compound	space group	method	calculated band gap Eg [eV]	measured
Li7N2Cl	R3m	DFT (r2SCAN)	2.14	-
Cl₄KLiMg	I-4, No. 82	hybrid DFT (HSE06)	6.56	-
Ba₄FI₄P	I222, No. 23	hybrid DFT (HSE06)	1.84	-
As₂O₃	Fdd2, No. 43	hybrid DFT (HSE06)	4.64	As2O3 (phase not stated): band gap 4.0 eV (approximate value)
Cs₂F₆Hf	P-62m, No. 189	HSEsol	8.62	-
BiI₂O₂Pb	P4/mmm, No. 123	hybrid DFT (HSE06)	0.97	-
BeSiO3	Ibca	hybrid DFT (HSE06)	7.58	-
Cl₂IRb	R-3m, No. 166	hybrid DFT (HSE06)	3.19	-